compound  symmetry  system  functional  remark  defect formation energy of the +1 charge state for EF at the valence band edge [eV]
tetragonal Cu2SrO4  I4_1/a  substitutional lanthanum on the strontium site, host decomposition products as atomic reservoirs  r²SCAN with HSE06 band edges  further charges may be stable  -1.93